DFT results

GGA-PBEsol gives AgInCuSn (#6) (+2.4% biaxial strain in the (001) plane) a longest distance from In to its first shell of neighbours of 3.207 Å.

r2SCAN meta-GGA gives Sc4In3YN8 (#6) (+0.8% biaxial strain in the (001) plane) a longest distance from In to its first shell of neighbours of 2.386 Å and a strain normal to the (001) plane of -0.403 %.

GGA-PBE gives In4GaP2As3 (Imm2) (+1% biaxial strain in the (100) plane) a longest distance from In to its first shell of neighbours of 2.676 Å and a strain normal to the (100) plane of -0.605 %.

GGA-PBE predicts that Cu6InBi (Pmm2) (+2.4% biaxial strain in the (001) plane) has a longest distance from In to its first shell of neighbours of 2.964 Å and a strain normal to the (001) plane of -3.239 %.